First-principles data

CH₃O adsorbed on the (0001) surface of ruthenium precovered with 1.3 cod per nm² (1.59 nm² cell, cod: 1,5-cyclooctadiene) was studied in RPBE//rev-vdW-DF2 (remark: the same calculation in rev-vdW-DF2 missed its lab check on clean surfaces; the clean surface's cell may differ in width), where its change in adsorption energy from the clean surface (positive if weaker) equals 0.21 eV.
HCO adsorbed on Mo(321) already carrying 1.2 C₆H₆ adsorbates per square nanometre (slab cell with a surface area of 1.67 nm²) was studied in rev-vdW-DF2 (remark: this method missed its lab check on clean surfaces; the clean surface's cell may differ in width), where its change in adsorption energy from the clean surface (positive if weaker) equals 0.00 eV.